Calculated properties

## rhombohedral Sc3CrS6 (R-3), Br_S, x_Br = 4.17%
PBEsol+DMFT results
maximum dynamically screened moment of a d shell in the paramagnetic state: 3.835 μB
instantaneous d-shell moment (maximum over sites): 3.958 μB

## tetragonal Fe4Ir(110) (I4/m), t_film = 9.1 Å
PBEsol+DMFT results
maximum dynamically screened moment of a d shell in the paramagnetic state: 2.721 μB
instantaneous d-shell moment (maximum over sites): 2.888 μB

## HfFeGe (P4/nmm), (001) surface, 6.2 Å film
PBEsol+DMFT results
maximum dynamically screened moment of a d shell in the paramagnetic state: 0.103 μB
instantaneous d-shell moment (maximum over sites): 1.687 μB

## B2 TiCo (Pm-3m)
PBEsol+DMFT results
maximum dynamically screened moment of a d shell in the paramagnetic state: 0.492 μB
instantaneous d-shell moment (maximum over sites): 1.627 μB

## TaPt2Si3, (010) thin film, thickness: approx. 9 Å, indexing: ordered cell, substitution: V for outermost Ta
PBEsol+DMFT results
maximum dynamically screened moment of a d shell in the paramagnetic state: 0.841 μB
instantaneous d-shell moment (maximum over sites): 2.024 μB
effective mass enhancement: 1.717

## BaFe2Si2 (I4/mmm), (101) surface, 11.4 Å film
PBEsol+DMFT results
remark: doubtful: the result may owe much to the strain of another method's geometry
maximum dynamically screened moment of a d shell in the paramagnetic state: 1.663 μB
instantaneous d-shell moment (maximum over sites): 2.150 μB

## orthorhombic Al2MnWO8 (Cmmm), Al_W (q = 0), 48 atoms per supercell
PBEsol+DMFT results
maximum dynamically screened moment of a d shell in the paramagnetic state: 2.887 μB
instantaneous d-shell moment (maximum over sites): 3.115 μB

## monoclinic AgMnO2 (C2/m), v_O (q = 0), 36 atoms per supercell
PBEsol+DMFT results
remark: not the ground state
maximum dynamically screened moment of a d shell in the paramagnetic state: 4.532 μB
instantaneous d-shell moment (maximum over sites): 4.587 μB